DFT (PBE) gives 4H-SiC (initial space group P63mc) a ΔE (vs. P3m1 phase) of -0.88 meV per atom.